Computed values

amorphous SiO2 with 4.1 OH per nm², etch step (*O)Si(OH)3 + H2O(g) → *OH + Si(OH)4(g) (H2O breaking the last Si-O back bond; once the site has reacted with 2 H2O), at the Si that starts bonded to O at 1.62, O at 1.63, O at 1.63 and O at 1.63 Å, whose 1.63 Å bond breaks, 1.45 nm² cell | r2SCAN+rVV10 (remark: one patch of a glass that a learned potential made; one site of one small amorphous model; the surface is metastable, as it has a lower form) | Si-O distance at the transition state (a bond that the reaction forms) 1.74 Å | O-H distance at the transition state (a bond that the reaction forms) 1.26 Å | oxygen–hydrogen separation in the transition state for the bond that breaks 1.15 angstrom | silicon–oxygen separation in the transition state for the bond that breaks 2.00 angstrom | lower bound for the imaginary wavenumber at the transition state 820 cm⁻¹
Br-terminated Si(100)-(2×1) (one Br per dimer atom), etch step (*Si)2(*SiBr)SiBr + H2O(g) → (*Si)2SiBr(OH) + *SiHBr (H2O breaking the Si-Si dimer bond), 1.18 nm² cell | r2SCAN+rVV10 | Si-O distance at the transition state (a bond that the reaction forms) 1.76 Å | Si-H distance at the transition state (a bond that the reaction forms) 1.78 Å | oxygen–hydrogen separation in the transition state for the bond that breaks 1.17 angstrom | scissile Si–Si bond length in the transition-state geometry 3.17 angstrom | lower bound for the imaginary wavenumber at the transition state 1020 cm⁻¹
pristine Cu2O(111) surface, reaction SiMe3(NMe2) → SiMe3* + NMe2* (dissociative adsorption), 1.24 nm² cell | r2SCAN+rVV10 (remark: the reference surface relaxed to a lower form) | TS distance between the Si and O atoms that become bonded 1.88 angstrom | TS distance between the N and Cu atoms that become bonded 1.92 angstrom | transition-state interatomic distance of the Si–N bond broken in the reaction 2.14 angstrom | lower bound on ν‡ (imaginary mode, absolute value) 45 cm⁻¹